formula & space group & case & theory & remark & result \\
\hline
wurtzite aluminum nitride & P6$_{3}$mc, no. 186 & complex of a sulfur atom occupying a nitrogen lattice site and a zirconium atom occupying an aluminum lattice site ($\mathrm{S_{N}}$–$\mathrm{Zr_{Al}}$), charge +1, spin 1/2, about Cs symmetry & PBEsol on HSE06 geometries & - & net unpaired spin on all aluminum atoms combined 0.21 electrons; net unpaired spin on all nitrogen atoms combined 0.21 electrons; net unpaired spin on all sulfur atoms combined 0.07 electrons; net unpaired spin on all zirconium atoms combined 0.51 electrons \\
the reaction Zr(cyclo[C(CH3)CHCCHCH])(CH3O)(MeCp)(CH3)* → Zr(CH3O)(MeCp)(CH3)* + cyclo[C(CH3)CHCCHCH]* on Al-terminated D023-ZrAl3(110) & - & - & rev-vdW-DF2 & this method missed its lab check & activation energy from the adsorbed reactant 0.45 eV \\
bare Ru(0001) & - & band of the C-O stretch of CO bonded to Ru (one mode per cell) at the reacting site after the step Ni(CO)4 → Ni(CO)3* + CO*, 1.0 nm² cell & DFT (PBEsol) & such values missed their lab check in r2SCAN+rVV10; the product may have lower forms & harmonic wavenumber 1998 cm^-1 \\
initially bare Au(100), after adsorbing 23.8 F per nm² & - & 1.34 nm² cell & r²SCAN+rVV10 & a rebuilt layer, which a real surface needn't reach & number of back bonds broken in the simulation cell 50 \\
the aqueous cleavage of the Al-As bond of Al(OH)2(H2O)-AsH2 (a cluster model of AlAs) by OH⁻ & - & 3 further explicit waters, etchant at 1 mol/L, hydrolysis & PBE0-D3(BJ)/SMD//B3LYP-D4 & this method missed its lab check; in ωB97M-V/SMD it lies below a neighboring minimum, so is no barrier from that side; includes the metal's uptake of water; the metal may hold too few waters & Gibbs free energy of the second transition state (H transfer) relative to the separated reactants at 25 °C -60.5 kJ/mol \\
a-InGaO (In:Ga = 1:1) & - & O atom (bonded to 1 In and 2 Ga; 2.54 Å from the defect) at an O vacancy with one H 3.3 Å away (charge -1; as H on metal; the missing O was bonded to 1 In and 2 Ga; the metals nearest to the vacant site are In at 1.5 Å, Ga at 1.7 Å, Ga at 2.7 Å, Ga at 3.5 Å and In at 3.7 Å) & LAK on r²SCAN geometries & such values missed their lab check; a learned potential made the glass; metals trap two of the electrons, and in HSE06 such forms are almost never as stable as charge +1 & ¹⁷O quadrupolar coupling constant C_Q 5.09 MHz \\
subsurface P_i below the stepped Ir(211) surface & - & 1.4 P atoms/nm², most stable site 2.15 to 4.3 Å deep & RPBE on rescaled rev-vdW-DF2 geometries & the same calculation in rev-vdW-DF2 missed its lab check on pure metals; metastable, as a structure with a displaced host atom lies over 1 eV lower & E$_{abs}$(P) vs. PH$_{3}$(g) − 3/2 H$_{2}$(g) (exothermic if < 0) 2.91 eV; energy relative to the P adatom 5.17 eV \\
interstitial H near the interface of SiO2 on GaN(1-100) & - & 0.1 Å into the amorphous SiO2 from interface 1, bonded to 1 N at charge +1, bonded to 1 N at charge -1, Fermi level at the VBM of GaN, against H2 molecules & HISS & one site in one model; the H stays a proton, with its electrons on the stack's own atoms; not checked against measurements & defect formation energy E$_{f}$ for q = 0 0.98 eV; defect formation energy E$_{f}$ for q = -1 4.47 eV \\